Simulation summary

Formula	Symmetry	Theory	Result
HfGa$_5$ZnN$_7$(310) slab	P1	r2SCAN	surface energy σ 1.9 J m⁻²
Cu$_3$BiLa$_2$Sr$_2$KO$_{10}$	P$\bar{1}$	r2SCAN	shear elastic modulus 49 GPa; Young's modulus E 119 GPa
Rb2K4Mg3Si3Te6Se6	P-421m	HSE06	calculated band-gap energy 2.2 eV
Nb$_3$Bi$_4$O$_{12}$Cl$_3$	P1	r2SCAN+D4	volumetric mass density 6.67 g/cm^3